Computed values

formula & symmetry & case & method & remark & result \\
\hline
gas-phase dissociation CoCp(PMe3)⁺ → Co(PMe3)⁺ + Cp & - & - & ωB97M-V//ωB97X-D3(BJ) & not checked against measurements & dissociation energy at 0 K 3.28 eV \\
parallel bilayer of GaSe-type AlSe on SnS2 sliding from AbC AbbA to AbC BccB stacking & - & atomic planes listed from the bottom, A/B/C for anions, layers strained to share one in-plane unit cell & r2SCAN+rVV10 & not checked against measurements & activation energy for interlayer sliding from AbC BccB stacking 14.91 meV per unit cell; sliding barrier per area (out of AbC BccB stacking) 1.259 meV/Å²; sliding barrier out of AbC AbbA stacking 13.66 meV per unit cell; peak interlayer shear stress (out of AbC BccB stacking) 291 MPa \\
F diffusion along the Σ3 (111)[1-10] symmetric tilt grain boundary in fcc Rh & - & - & r2SCAN & this method missed its lab check & energy penalty for substitutional occupancy by F relative to its most stable state there 0.00 eV; energy of the F_Rh–V_Rh pair relative to the most stable F state there 0.54 eV; energy difference between interstitial F and the most stable state of F there 1.47 eV \\
unsupported (001) nanosheet comprising 6 cationic layers of orthorhombic Pca21-HfO2 & - & polar c axis, 1 × 2 in-plane cell, 2 OH⁻/H⁺ pairs (OH⁻ added to the positive face, H⁺ to the negative face), Nb_Hf and N_O co-doping at 1 and 1 per 52 Å² cell, dopants at the negative face in its outermost cation layer & r2SCAN+rVV10 & not checked against measurements & Nb solution energy with monoclinic NbON as source and monoclinic HfO2 as sink -0.805 eV per Nb \\
amorphous multicomponent oxide with In, Ga and Zn cations in a mole ratio of 3:1:1 & - & O atom (bonded to 3 In and 1 Zn; to 3 In without the defect; 3.33 Å from the defect) at an O vacancy (charge 0; the missing O was bonded to 3 In and 1 Zn; nearest metals In at 1.8 Å, In at 2.1 Å, Zn at 2.4 Å, In at 2.4 Å and Ga at 2.9 Å) & r2SCAN & such values missed their lab check; a learned potential made the glass & C_Q(¹⁷O) 2.66 MHz; electric field gradient asymmetry parameter 0.84 \\
β-Ga2O3 & - & Zn–S defect pair (Zn_Ga–S_O), charge 0, spin 1/2, on the Ga site with 4 O at a mean 1.84 Å and the O site with 3 Ga at a mean 1.91 Å, about Cs symmetry, nucleus: Zn with 3 O at 1.87 to 1.89 Å and 1 S at 2.31 Å, part of the defect, 2.31 Å from the atom with the most spin & DD-PBE0 on HSE06 geometries & this charge is never the stable one; the isotropic part lacks core polarization & isotropic part of the zinc-67 hyperfine coupling -16.0 MHz; b(⁶⁷Zn) (hyperfine convention A∥ = a + 2b) 2.84 MHz \\
H-terminated (110) face of diamond & - & neutral As atom on C's site, surface supercell of 1.07 nm² & r2SCAN+rVV10 & a carrier lies partly on the slab's underside; its electronic state is in doubt & Bader charge of As in the second atomic layer 1.62 e; Bader charge of As in the third atomic layer 1.69 e; As Bader charge (4th atomic layer) 1.71 e; As Bader charge (5th atomic layer) 1.72 e \\
InGaZnO4 (amorphous, surface OH: 6.9 nm⁻²) & - & band of the umbrella of CH3 bonded to Si (2 modes per cell) at the reacting site before the step O-H* + O-SiMe2(NMe2)* → (O)2SiMe2* + HNMe2 (earlier: SiMe2(NMe2)2 binds at O-H and loses NMe2 as HNMe2), simulation cell of 1.2 nm² & PBEsol & such values missed their lab check in r2SCAN+rVV10; one small patch, and a learned potential made the glass & harmonic vibrational frequency (intensity-weighted average) 1214 cm⁻¹ \\
bare anatase TiO2(101) & - & N atom (bonded to 2 H and N, and to Ti of the surface) of intact adsorbed N2H4, coverage 0.86 per nm² & r2SCAN on r2SCAN+rVV10 geometries & - & ground-state partial charge on N from Bader analysis -0.84 e; Bader charge on core-ionised N, counting the hole's positive charge -0.99 e; adsorbate's uptake of Bader electrons in response to core ionisation (overstates the charge transfer) 0.20 \\
hydroxylated wurtzite ZnO(0001) surface with 5.6 OH per nm² in bridge sites & - & surface Zn atom (bonded to 3 O, and to N of the adsorbate; 1.0 Å below the adsorbate-free surface's top heavy atom) beside the adsorbed product of the step O-H* + Ta(NMe2)5 → O-Ta(NMe2)4* + HNMe2, areal coverage of 0.92 per square nanometer & PBEsol ΔSCF on r2SCAN+rVV10 geometries & its lab check passed, but had no case like this; the slab has an unscreened polarization field; the slab's own field lowers the top's lines by roughly 0.2 eV against the substrate's; its calibration, in a metal, may not carry over; the product may have lower forms & Zn 2p3/2 binding energy (referenced to the vacuum level of the adsorbate-free surface, calibrated to one measured line) 1024.06 eV \\
Ge(100)-(2×1) with each dimer carrying SH on one atom and H on the other, SH always on the same side of the row & - & reaction S-H* + ZnEt2 → S-ZnEt* + C2H6 (first ligand exchange), surface supercell of 1.28 nm² & ωB97M-V//r2SCAN+rVV10 & not checked against measurements & energy of adsorption before reaction, with negative values for bound states -0.69 eV; reaction energy from separated reactants to separated products -1.74 eV; reaction energy for the lowest-energy site found, between separated reactants and separated products -1.89 eV; energy of the adsorbed products relative to the separated reactants, before desorption -2.01 eV; energy of desorption of the gaseous product 0.27 eV \\
alpha-cristobalite SiO2 (101) surface carrying 4.9 × 10¹⁴ single silanols/cm² & - & band of the antisymmetric Si-Cl stretch of Cl bonded to Si (3 modes per cell) at the reacting site after the step O-SiMe3* + Si2Cl6 → O-Si(SiCl3)Cl2* + SiMe3Cl (earlier: SiMe3(NMe2) binds at O-H and loses NMe2 as HNMe2; SiCl3 = trichlorosilyl), simulation cell of 1.6 nm² & r2SCAN+rVV10 & not checked against measurements; the product may have lower forms & I_IR per cell (E ⊥ surface) 83 km/mol \\
InP & - & vacancy–P defect pair (V_In–P_In), charge 0, spin 1/2, about Cs symmetry, nucleus: P with 4 P at 2.18 to 2.27 Å, part of the defect, 6.6 Å from the atom with the most spin & r2SCAN on HSE06 geometries & a lower, rearranged state exists; the isotropic part lacks core polarization & isotropic ³¹P hyperfine coupling constant -3.58 MHz; anisotropic part of the ³¹P hyperfine tensor, (A∥ − a_iso)/2 0.36 MHz \\
initially bare Ta(110), after adsorbing 6.5 O per nm² & - & removal of one surface atom as TaO2(g), 0.92 nm² cell & RPBE//r2SCAN+rVV10 & not checked against measurements; an upper bound & E_removal (easiest site found, any ligands from the surface) 7.33 eV \\
the reaction N2H4* → NH2NH* + H* on Ru(0001) precovered with 1.9 (MeCp) per nm² & - & 1.59 nm² cell & harmonic transition-state theory on rev-vdW-DF2 & this method missed its lab check on clean surfaces' barriers & log10 of the forward rate constant in s⁻¹ at 200 °C 8.0; log10 of the forward rate constant in s⁻¹ at 300 °C 8.8; log10 of the forward rate constant in s⁻¹ at 400 °C 9.4; log10 of the backward rate constant in site⁻¹ s⁻¹ at 300 °C and unit coverages 0.3 \\
Al(iPr-amd) adsorbed on Al/Cu-terminated θ-CuAl2(101) & - & iPr-amd: N,N'-diisopropylacetamidinate & rev-vdW-DF2 & - & minimum bond length from adsorbed-species aluminum to surface copper 2.54 Å; shortest aluminum-aluminum bond from adsorbate to surface 2.75 Å; intramolecular Al–C bond length of the adsorbed species 2.38 Å; longest C–C bond in the adsorbed species 1.53 Å; d_max(Al-N) within the adsorbate 1.95 Å; d_max(C-N) within the adsorbate 1.46 Å \\
monoclinic ZrO2 & P2_1/c, no. 14 & Mg–Cl defect pair (Mg_Zr–Cl_O), charge 0, spin 1/2, on the O site with 3 Zr at a mean 2.09 Å, about C1 symmetry, nucleus: Zr with 7 O at 2.09 to 2.21 Å and 1 Cl at 3.26 Å, 2.14 Å from the atom with the most spin & DD-PBE0 on HSE06 geometries & this charge is never the stable one & ⁹¹Zr quadrupole coupling constant C_Q -35.3 MHz; ∫(ρ↑ − ρ↓) dV over the atom's Voronoi cell -0.013 electrons \\
pristine (110) surface of rutile SnO2 & - & ordered monolayer of the carboxylic acid C12H24O3 (R-COOH → RCOO* + H*, R = 11-hydroxyundecyl, H* on a surface anion), coverage 4.66 molecules nm⁻², 2 per surface cell & r2SCAN+rVV10 on rev-vdW-DF2 geometries & this kind of calculation missed its lab check; sensitive to the slab's thickness; such changes were mostly too negative; not every molecule is bonded to the surface; protons moved, so the layer isn't quite the equation's product & ΔΦ (vacuum level shift, no band bending) -1.98 eV \\
N dangling bond (backed by two Si) with added H near the interface of Si3N4 on the polar faces of Al0.25Ga0.75N & - & a-Si3N4, 5.3 Å from interface 1 on metal-polar Al0.25Ga0.75N(0001) & HSE06 & one site in one model; a lower structure may be missing; not checked against measurements & ΔE(passivation) with H2 molecules as the source or sink of atoms, for ε_F at midgap in Al0.25Ga0.75N (negative values exothermic) -2.06 eV \\
cubic Y2O3 & Ia-3 & F on O's site next to F on O's site, charge +1, spin 1/2, about C1 symmetry, nucleus: Y with 4 O at 2.19 to 2.30 Å and 2 F at 2.32 to 2.42 Å, with the most spin & PBEsol on HSE06 geometries & this charge is never the stable one & ∫(ρ↑ − ρ↓) dV over the atom's Voronoi cell 0.133 electrons \\
beta-Si3N4 & - & Si–Mg defect pair (Si_N–Mg_Si), nitrogen site having 3 silicon neighbours, mean distance 1.74 Å, excess of spin-up over spin-down worth 1 μB at charge -2 and 0 μB at charge -3 & HISS + one-dimensional multiphonon theory with HSE06 coupling & the pair isn't bound at some charges; the repulsion is overstated; depends on where the coupling is taken; such values missed their lab check badly, and real capture can be far faster & electron-capture cross section of the -2 charge state at 300 K, direct multiphonon process 1e-19 cm² \\
homogeneous gas reaction in which SiF4 and SiH(CH3)3 swap ligands to yield SiHF3 and SiF(CH3)3 & - & - & CCSD(T)//ωB97X-D3(BJ) & not checked against measurements & ΔH_rxn at 298 K -7.4 kJ/mol \\
Si(110), with one F on each top Si atom & - & etch step (*Si)(*SiF)2SiF + HCl(g) → (*Si)(*SiF)SiClF + *SiHF (HCl breaking the Si-Si chain bond), 1.25 nm² cell & r2SCAN+rVV10 & - & out-of-plane dipole change per cell at the transition state (relative to the surface before reaction, positive outwards) -0.11 e Å; partial atomic charge (Hirshfeld) of the reacting Cl in the transition structure -0.09 e; partial atomic charge (Hirshfeld) of the reacting H in the transition structure -0.02 e; shift in the cell's outward dipole moment in the adsorbed-product state, referenced to the surface before the step 0.02 e Å \\
diamond (C) & - & S–Al defect pair (S_C–Al_C), charge 0, spin 1/2, about Cs symmetry, nucleus: S with 3 C at 1.71 to 1.72 Å and 1 Al at 2.01 Å, part of the defect and with the most spin & r2SCAN on HSE06 geometries & - & ³³S nuclear quadrupole coupling constant 33.4 MHz; ∫(ρ↑ − ρ↓) dV over the atom's Voronoi cell 0.312 electrons \\